DFT results

## CaF2 [Fm-3m], As on F's site
DD-RSH-CAM results
nearest-neighbour distance d_NN of As (neighbour: F), charge +6: 1.68 Å
As off-site displacement, q = +6: 0.00 Å
nearest-neighbour distance d_NN of As (neighbour: F), charge +4: 1.76 Å
As off-site displacement, q = +4: 1.79 Å
nearest-neighbour distance d_NN of As (neighbour: F), charge +3: 1.79 Å
As off-site displacement, q = +3: 1.93 Å

## rutile MgF2, arsenic substituting for magnesium
DD-RSH-CAM results
remark: this charge state isn't settled
nearest-neighbour distance d_NN of As (neighbour: F), charge -1: 2.13 Å
As off-site displacement, q = -1: 0.01 Å
nearest-neighbour distance d_NN of As (neighbour: F), charge -2: 1.91 Å
As off-site displacement, q = -2: 1.11 Å
nearest-neighbour distance d_NN of As (neighbour: F), charge -3: 1.93 Å
As off-site displacement, q = -3: 1.30 Å